DFT results

Task: estimate the B3LYP-D4/C-PCM with no outer waters result for the aqueous [Ta(C2H3O2)(OH)4(H2O)] complex (octahedral, singlet, ligand bound by 1 carboxyl O; ligand, in any protonation state: acetate).
Answer: Ta–O(carboxyl) distance 2.101 Å, shortest tantalum–hydroxide bond length 1.921 Å, Ta–OH bond length (max) 1.949 Å and Ta–OH₂ distance 2.272 Å